r2SCAN+rVV10 predicts that Cl<sub>6</sub>K<sub>3</sub>NaTl<sub>2</sub> (C2/m, No. 12) has a calculated band gap of 4.18 eV.